{"formula": "orthorhombic AgBiI4", "sg": "Imma", "case": "sheared by +4.5% between the [100] and [001] axes", "xc": "DFT-PBE", "remark": "doubtful", "hole mass (harmonic mean over directions) [m_e]": 1.285}
{"formula": "orthorhombic Sc4InN5", "sg": "Immm", "xc": "DFT-PBE", "hole mass (harmonic mean over directions) [m_e]": 0.458}
{"formula": "cubic double perovskite Ba2ZnWO6", "case": "uniaxially strained by +1.2% along [110]", "xc": "WC", "hole mass (harmonic mean over directions) [m_e]": 1.570, "energy relative to the unstrained cell [meV/atom]": 1.050, "uniaxial stress, positive in tension [GPa]": 2.096}
{"formula": "tetragonal Cu2CaSnSe4", "sg": "I-42m", "xc": "DFT-PBE", "remark": "doubtful", "hole mass (harmonic mean over directions) [m_e]": 0.765}
{"formula": "monoclinic In2GaPAs2", "sg": "Cm", "xc": "DFT-PBE", "remark": "doubtful: the gap is so narrow that the bands may be inverted", "hole mass (harmonic mean over directions) [m_e]": 0.048}
{"formula": "orthorhombic Mg2Pb3S4Se", "sg": "Imm2", "case": "(001) in-plane biaxial strain of +1%", "xc": "DFT-PBEsol", "hole mass (harmonic mean over directions) [m_e]": 0.402, "energy relative to the unstrained cell [meV/atom]": 1.528, "mean in-plane stress, positive in tension [GPa]": 1.091}
{"formula": "GaBP2", "sg": "P-6m2", "xc": "DFT (LDA)", "hole mass (harmonic mean over directions) [m_e]": 0.626}
{"formula": "monoclinic Cu2InGaO4", "sg": "P2/m", "case": "uniaxially strained by -2% along [100]", "xc": "PBEsol+D3(BJ)", "remark": "doubtful", "hole mass (harmonic mean over directions) [m_e]": 1.057}